With CCSD(T)//ωB97X-D3(BJ), we obtain for the unimolecular gas-phase decomposition of Hf(NCO) to Hf + NCO (remark: not checked against measurements; an atom's spin-orbit lowering may be too small) a dissociation energy at 0 K of 5.32 eV.
Calculations on the gas-phase dissociation ZrOI → ZrO + I with ωB97M-V//ωB97X-D3(BJ) (remark: not checked against measurements; a ground state's spin is unsure; spin-contaminated) yield a dissociation energy at 0 K of 3.30 eV.
With PBE0-D3(BJ)//ωB97X-D3(BJ), we obtain for the gas-phase dissociation Mo(NtBu)F2 → MoF2 + NtBu (remark: not checked against measurements) a dissociation energy at 0 K of 4.77 eV.
With CCSD(T)//ωB97X-D3(BJ), we obtain for the loss of CO from FeI(CO)$_2$ to give FeI(CO) in the gas phase (remark: not checked against measurements) a dissociation energy at 0 K of 0.74 eV.
Calculations on the gas-phase dissociation Ti(NH2)(NMe2) → Ti(NMe2) + NH2 with r2SCAN-D4//ωB97X-D3(BJ) (remark: not checked against measurements; a structure keeps a stray imaginary mode; a ground state's spin is unsure) yield a dissociation energy at 0 K of 4.01 eV.
With B2GP-PLYP-D3(BJ)//ωB97X-D3(BJ), we obtain for the gas-phase dissociation InMe(NH3) → In(NH3) + CH3 (remark: not checked against measurements) a dissociation energy at 0 K of 2.22 eV.
Calculations on CoCl$_2$(AsH$_3$) → CoCl(AsH$_3$) + Cl (gas phase) with B2GP-PLYP-D3(BJ)//ωB97X-D3(BJ) (remark: not checked against measurements) yield a dissociation energy at 0 K of 3.15 eV.
With PBE0-D3(BJ)//ωB97X-D3(BJ), we obtain for the gas-phase dissociation ScMe3 → ScMe2 + CH3 (remark: not checked against measurements) a dissociation energy at 0 K of 2.79 eV.
With r2SCAN-D4//ωB97X-D3(BJ), we obtain for cleavage of the Mo(CO)3(PH3)–CO bond in gas-phase Mo(CO)4(PH3) (remark: not checked against measurements) a dissociation energy at 0 K of 1.78 eV.
Calculations on the gas-phase dissociation AlCl2(dmp) → AlCl(dmp) + Cl (dmp: 3-dimethylaminopropyl) with B2GP-PLYP-D3(BJ)//ωB97X-D3(BJ) (remark: not checked against measurements) yield a dissociation energy at 0 K of 5.41 eV.
With ωB97M-V//ωB97X-D3(BJ), we obtain for the gas-phase dissociation PhCN → Ph + CN (parent molecule: benzonitrile) (remark: not checked against measurements) a dissociation energy at 0 K of 6.02 eV.
Calculations on IrH$_3$ → IrH$_2$ + H (gas phase) with CCSD(T)//ωB97X-D3(BJ) (remark: not checked against measurements) yield a dissociation energy at 0 K of 3.22 eV.